First-principles data

Lu₂GaScO₆ in No. 187, shear strain of +1.5% between the [11-20] and [1-100] directions / DFT-LDA / nearest-neighbor distance averaged over all atoms 2.010 Å / shortest Sc–neighbor distance in the first coordination shell 1.988 Å / maximum distance from Sc to its first-shell neighbors 2.050 Å